Calculated properties

[PBEsol] Cu2Pt2Te3S [I4/mmm, No. 139] (remark: doubtful: the cell and its end members may not have kept one structure): formation energy referenced to the P4/mmm phases of PtCuTe2 and PtCuS2 = 61.57 meV/atom
[LAK] CuPtTeS [I-4m2, No. 119] (remark: doubtful: it includes the strain energy of another functional's geometry): formation energy referenced to the P4/mmm phases of PtCuTe2 and PtCuS2 = 65.01 meV/atom